With rev-vdW-DF2, we obtain for SiF₄ on Si-terminated tetragonal MoSi₂(112) at an initial Si adatom coverage of 7.3 × 10¹⁴ cm⁻² (cell cross-section 1.24 nm^2) (remark: the search may have missed a lower arrangement of the layer) a max. F-Si bond length (adsorbate) of 1.58 Å.
Calculations on SiF4 adsorbed on Si-terminated C49-TiSi2(021) (axes a < c < b) with rev-vdW-DF2 yield a max. F-Si bond length (adsorbate) of 1.58 Å.